DFT results

beta-Si3N4 (#176), P_Si-P_Si associate, charge -2, C1 symmetry, atom: the defect's P, with 4 N as neighbours | r²SCAN (remark: further local modes may be missing) | single-atom (Einstein) wavenumber (stiffest axis, with all other atoms held) 760 cm-1 | single-atom (Einstein) wavenumber (middle axis, with all other atoms held) 583 cm-1 | single-atom (Einstein) wavenumber (softest axis, with all other atoms held) 562 cm-1
pristine α-Al2O3(0001), Cl atom (in CH3Cl2Si; bonded to Si, and to Al of the surface) of reacted SiMeCl3 (split into CH3Cl2Si (on Al and O) and Cl (on Al)), surface coverage 0.73 nm⁻² | r²SCAN ΔSCF on r²SCAN+rVV10 geometries (remark: not checked against measurements; other products may be lower) | core-level Cl 2p3/2 binding-energy shift (relative to Cl bonded to Si in gaseous SiMeCl3) -0.66 eV | initial-state part of the Cl 2p3/2 shift (relative to Cl bonded to Si in gaseous SiMeCl3) 0.45 eV | final-state (screening) part of the Cl 2p3/2 shift (relative to Cl bonded to Si in gaseous SiMeCl3) -1.11 eV
clean rhodium (111) surface, reaction NMe2* → MeN=CH2* + H* (ligand's decomposition on a metal; following HNMe2 → NMe2* + H), 0.99 nm² supercell | rev-vdW-DF2//r²SCAN+rVV10 (remark: its electronic state is in doubt; r2SCAN+rVV10's magnetism here may be an artefact) | activation barrier 0.46 eV | reverse barrier 0.72 eV
Ru(cyclo[C(CH2CH2)CHCHCHCHCH])(chd) adsorbed on Ru(10-15), chd: 1,3-cyclohexadiene | rev-vdW-DF2 (remark: this method missed its lab check; a bond is so stretched that an adsorbate may be little more than its pieces; some starts fell apart, so it may be short-lived) | formation energy (against Ru(s), CH4(g) and H2(g)) 10.05 eV
Rh-for-Ti substitution in amorphous Ti38B25N37, site average | PBEsol on r²SCAN geometries (remark: not checked against measurements; a learned potential made the glass) | substitution energy (against bulk Rh and bulk Ti) 2.62 eV
CH3Br adsorbed on the Si-terminated C54 TiSi2(111) surface | detailed balance with unit sticking on optB88-vdW//rev-vdW-DF2 (remark: the same calculation in rev-vdW-DF2 missed its lab check on binding energies) | log10 of the desorption rate constant in s⁻¹ (200 °C) 11.2 | log10 of the desorption rate constant in s⁻¹ (300 °C) 11.8 | log10 of the desorption rate constant in s⁻¹ (400 °C) 12.2
Ge-I, Zn_i defect, charge-neutral | HSE06 (partly with r²SCAN force constants) + T-matrix and Boltzmann transport (remark: the same calculation in r2SCAN missed its lab check; from a small supercell, whose images affect the defect strongly) | lattice thermal conductivity at 300 K (1e17 defects/cm³) 66.4 W/(m K) | lattice thermal conductivity at 300 K (1e18 defects/cm³) 65.5 W/(m K) | lattice thermal conductivity at 300 K (1e19 defects/cm³) 59.5 W/(m K) | lattice thermal conductivity at 300 K (1e20 defects/cm³) 40.6 W/(m K) | lattice thermal conductivity at 300 K (1e21 defects/cm³) 17.9 W/(m K)
Mo(100) surface carrying 15.2 adsorbed nitrogen atoms per nm², with no termination before adsorption, 0.79 nm² supercell | r²SCAN+rVV10 (remark: a rebuilt layer, which a real surface needn't reach; from a provisional projection; r2SCAN+rVV10's magnetism here may be an artefact) | mean N-Mo ICOHP (added N bonded to 3 Mo) -5.16 eV | mean N-Mo bond order ICOBI (added N bonded to 3 Mo) 0.81
wurtzite AlN with Ga on 16.7% of the cation sites and Y on 16.7% of the cation sites, stress-free, one quasi-random Al32Ga8Y8N48 cell, single domain | HSE06 (remark: not checked against measurements) | piezoelectric constant e33 1.70 C/m² | piezoelectric constant e31 -0.64 C/m² | piezoelectric constant e15 -0.38 C/m² | piezoelectric constant e31,f of a clamped film -1.32 C/m²
the reaction [ScI3]2(g) → 2 ScI3(s) | rev-vdW-DF2 (remark: this method missed its lab check, putting depositions too far uphill) | electronic reaction energy -2.71 eV | reaction free energy with each gas at 1 bar (200 °C) -1.58 eV | reaction free energy with each gas at 1 bar (300 °C) -1.35 eV | reaction free energy with each gas at 1 bar (400 °C) -1.13 eV
a 5-atom Ru cluster on a free monolayer of MoS2, with one top S in 16 missing, lowest form found, unreacted with the surface | r²SCAN+rVV10 (remark: this method missed its lab check; each separated part has a vacancy of its own; rests on an intact structure that is metastable against reacting with the surface) | energy to detach one atom as an isolated adatom -0.15 eV
Re2SbO6 (#15), structure optimized with r2SCAN, axes chosen so that a > c > b | r²SCAN with spin–orbit coupling + Boltzmann transport with a constant mean free path (remark: not checked against measurements) | transverse orbital magnetoresistance Δρ/ρ (averaged over three axes, with field times mean free path at 100 T nm) 1.1 % | transverse orbital magnetoresistance Δρ/ρ (averaged over three axes, with field times mean free path at 1000 T nm) 43 % | longitudinal orbital magnetoresistance Δρ/ρ (averaged over three axes, with field times mean free path at 100 T nm) 0.46 % | longitudinal orbital magnetoresistance Δρ/ρ (averaged over three axes, with field times mean free path at 1000 T nm) 12 %
the gas-phase reaction AlMe2(OEt) → AlMe2(OH) + C2H4 | transition-state theory on ωB97M-V//PBE0-D3(BJ) (remark: not checked against measurements) | log10 of the high-pressure rate constant in s⁻¹ (200 °C) -16.4 | log10 of the high-pressure rate constant in s⁻¹ (300 °C) -11.1 | log10 of the high-pressure rate constant in s⁻¹ (400 °C) -7.4
Hf0.5Zr0.5O2, polar orthorhombic phase (Pca21), (011) film with εxx = εyy = -3% in the film plane, one quasirandom Hf16Zr16O64 supercell, monodomain, index 1 for the long axis, index 3 for the polarization direction relative to fluorite | PBEsol (remark: not checked against measurements) | piezoelectric constant d33,f of a clamped film (along its normal) -0.65 pm/V
Si(100)-(2×1) with one Cl on each dimer atom and adsorbed CH4, intact molecule, surface coverage 0.85 nm^-2 | CCSD(T)-corrected RPA+rSE//r²SCAN+rVV10 (remark: not checked against measurements) | adsorption energy (negative if bound) -0.11 eV
polar Pca2₁ phase of Hf0.5Zr0.5O2 with 6.25 cat.% Ta and N on 3.12% of anion sites, no applied stress, random alloy modelled by one Hf15Zr15Ta2O62N2 SQS, single-domain, axis convention: 1 the longest axis, 3 parallel to P on the fluorite-referenced branch | HSE06 (remark: not checked against measurements) | piezoelectric constant e33 -1.30 C/m² | piezoelectric constant e31 -2.14 C/m² | piezoelectric constant e32 -1.64 C/m² | piezoelectric constant e15 -0.39 C/m² | piezoelectric constant e24 0.61 C/m²
gas-phase reaction Co(EtCp)2 → Co + [CH3][CH2][C]1[CH][CH][CH]([CH]2[CH][CH][CH][C]2[CH2][CH3])[CH]1 | RPBE//PBE0-D3(BJ) (remark: not checked against measurements; a ground state's spin is unsure) | reaction enthalpy at 298 K 427.7 kJ/mol
gas-phase ion-pair dissociation e⁻ + VF5 → VF4⁺ + F⁻ + e⁻ | ωB97M-V//ωB97X-D3(BJ) (remark: not checked against measurements) | thermochemical threshold energy at 0 K 9.78 eV
gas-phase dissociative ionization e⁻ + SiCl2(NMe3) → SiCl2 + NMe3⁺ + 2 e⁻ | CCSD(T)//ωB97X-D3(BJ) (remark: not checked against measurements) | thermochemical threshold energy at 0 K 9.03 eV
Ir(CH2CHCCH2)(a) → Ir(a) + CH2CHCCH2(a) on the (211) face of iridium | r²SCAN+rVV10//rev-vdW-DF2 (remark: the same calculation in rev-vdW-DF2 missed its lab check; the saddle is mainly another motion than the bond's breaking) | activation barrier from the adsorbed reactant 1.05 eV
amorphous In-Zn oxide (In:Zn = 1:5), O atom (bonded to 1 In and 3 Zn; 3.14 Å from the defect) at an O vacancy (charge 0; the missing O was bonded to 4 Zn; nearest metals Zn at 1.5 Å, Zn at 1.8 Å, Zn at 2.0 Å, Zn at 2.4 Å and Zn at 3.2 Å) | HSE06 on r²SCAN geometries (remark: such values missed their lab check; a learned potential made the glass) | quadrupole coupling C_Q of ¹⁷O 1.07 MHz
wurtzite Al0.83Sc0.17N containing 12.5 at.% indium relative to total cations, unstressed single-domain crystal, disorder represented by a single Al34Sc8In6N48 quasirandom cell | LDA (remark: not checked against measurements) | piezoelectric constant e33 1.91 C/m² | piezoelectric constant e31 -0.71 C/m² | piezoelectric constant e15 -0.36 C/m² | piezoelectric constant e31,f of a clamped film -1.60 C/m²
cerium-doped Pca2_1 HfO2 (12.5% of cation sites) with the dopants filling neighbouring cation planes perpendicular to the polar c axis successively, Hf28Ce4O64 cell at its equilibrium lattice parameters | r²SCAN | lattice constant a 5.288 Å | lattice constant b 5.089 Å | lattice constant c 5.118 Å
monoclinic (P21/c) ZrO2 with Sr on 3.12% of the cation sites and Ta on 6.25% of the cation sites, stress-free, one quasi-random Zr29Ta2SrO64 cell | r²SCAN+rVV10 | effective coordination number of Ta 6.7 | mean bond length of Ta 2.048 Å | effective coordination number of Zr 6.7 | mean bond length of Zr 2.142 Å | effective coordination number of Sr 6.8 | mean bond length of Sr 2.377 Å